Simulation summary

At the r2SCAN meta-GGA level, the bcc Ta(110) / fcc Cu(111) junction (the lowest in energy of 3 small samples, listed from the bottom up, matched at 10:14 surface cells, strained by up to 1.6%, each crystal's close-packed rows turned from the last one's by 9°, with about 25% of the atoms exchanged at random between the two interfacial planes) (remark: this method missed its lab check; the mixing is imposed, and needn't be stable) shows an interfacial work of adhesion between the Ta underlayer and the Cu overlayer, with the demixing contribution included of 2.99 J/m^2.
According to r2SCAN+rVV10, the coincidence interface of tetragonal WSi2(110) with N-terminated TiN(111) (4:9 coincidence cell, rotation angle 0.2°, TiN strained by 1.2% and 0.4%) (remark: the same calculation in r2SCAN missed its lab check; an idealized interface; a lower structure may exist) has a work of adhesion of 3.05 J/m^2 and a work of separation with each face keeping its interfacial atoms of 3.78 J/m^2.
According to DFT (PBEsol), the coincidence interface of Cu(111) with O-terminated α-Al2O3(0001) (matched at 13:4 surface cells, rotated by 13.9°, Al2O3 strained by -4.2% and -4.2%) (remark: the same calculation in r2SCAN missed its lab check; an idealized interface; the partner is strained, as a thick film wouldn't be; the bare oxygen-rich face may have a lower form; its electronic or magnetic state is unsure) has a work of adhesion of 4.46 J/m^2.
According to r2SCAN meta-GGA, the fcc Cu(001) / 4 atomic planes of rock-salt TiN(001) / fcc Cu(001) junction (listed from the bottom up, matched at 13:10:13 surface cells, strained by up to 2.4%, each crystal's close-packed rows turned from the last one's by 15° then 15°) (remark: this method missed its lab check; an idealized interface) has a work of adhesion Wad of the interface between TiN and the top Cu layer of 1.29 J/m^2.